{"compound": "an O vacancy near the interface of amorphous SiO2 on β-Ga2O3(-201)", "system": "1.7 Å into the β-Ga2O3 from interface 1, total charge 0, reaction: the O vacancy + H2 → 2 H on its cations", "method": "HSE", "remark": "one path at one site in one model; not checked against measurements", "initial-state energy relative to the isolated neutral site and gas-phase H₂ [eV]": 1.38, "ΔETS vs. neutral site + H₂(g) [eV]": 2.25, "EFS relative to neutral site + H₂(g) [eV]": 0.20}
{"compound": "C", "space_group": "Fd-3m", "system": "Au on C's site, charge -2, spin 1/2, about Cs symmetry, nucleus: C with 4 C at 1.52 to 1.55 Å, 2.32 Å from the atom with the most spin, mean of 2 alike", "method": "DD-PBE0 on HSE06 geometries", "¹³C Fermi contact term a [MHz]": 32.2, "¹³C anisotropic hyperfine parameter b (A∥ = a + 2b) [MHz]": 2.87, "spin-up minus spin-down electron count in the atom's Voronoi cell [electrons]": 0.025}
{"compound": "NiCl₂ adsorbate on delta-Ni₂Si(100) indexed with b < a < c, Ni termination, precovered with I at 5.7 nm⁻²", "system": "A = 1.05 nm²", "method": "RPBE//rev-vdW-DF2", "remark": "the same calculation in rev-vdW-DF2 missed its lab check on clean surfaces; it may split as it lands", "adsorption energy E_ads (negative = bound) [eV]": -1.69, "adsorption energy difference from the bare surface (positive if weaker) [eV]": 1.06}
{"compound": "cubic gallium monoarsenide", "system": "Sn at the As position (SnAs), charge 0, spin 1/2, about C1 symmetry, nucleus: Ga with 3 As at 2.43 to 2.45 Å and 1 Sn at 2.65 Å, 2.65 Å from the atom with the most spin", "method": "HSE", "remark": "probably depends on the cell's size; sensitive to the k-mesh; the isotropic part lacks core polarization", "isotropic hf interaction constant a of ⁶⁹Ga [MHz]": 57.0, "⁶⁹Ga anisotropic hyperfine parameter b (A∥ = a + 2b) [MHz]": 45.7}
{"compound": "amorphous In-Ga-Zn oxide (In:Ga:Zn = 1:2:1)", "system": "O atom (bonded to 2 Ga and 2 Zn; 2.89 Å from the defect) at interstitial H (charge +1; as a hydroxyl; nearest metals Zn at 2.4 Å, Ga at 2.5 Å, In at 2.7 Å, Zn at 2.8 Å and Zn at 2.9 Å)", "method": "HSE06 on r2SCAN geometries", "remark": "such values missed their lab check; a learned potential made the glass", "¹⁷O quadrupolar coupling constant C_Q [MHz]": 3.19}
{"compound": "tantalum trialuminide (TaAl₃)", "space_group": "I4/mmm", "system": "D0_22, constant P = −2 GPa, tension ∥ [001], other stress components relaxed, stress and strain relative to the hydrostatic reference", "method": "r²SCAN", "remark": "not checked against measurements; in r2SCAN an instability sets in before the peak", "ideal tensile strength (first maximum of the true stress) [GPa]": 31.0, "engineering strain corresponding to the ideal tensile strength [%]": 25}
{"compound": "HfSiO4", "space_group": "I41/amd", "system": "Al on Si's site next to N on O's site, charge +3, spin 1/2, about C1 symmetry, nucleus: Hf with 8 O at 2.00 to 2.41 Å, 3.29 Å from the atom with the most spin", "method": "DD-PBE0 on HSE06 geometries", "spin-up minus spin-down electron count in the atom's Voronoi cell [electrons]": 0.015}
{"compound": "reaction Rh(MeCp)(chd)* → Rh(chd)* + (MeCp)* on Rh(111) precovered with 1.3 (MeCp) per nm²", "system": "1.57 nm² cell, chd: 1,3-cyclohexadiene", "method": "harmonic transition-state theory on rev-vdW-DF2", "remark": "this method missed its lab check on clean surfaces' barriers; the saddle is mainly another motion than the bond's breaking; may be too fast, as any rise to the separated fragments isn't counted", "200 °C forward rate constant, log10(k/s⁻¹)": 6.1, "300 °C forward rate constant, log10(k/s⁻¹)": 7.0, "400 °C forward rate constant, log10(k/s⁻¹)": 7.7}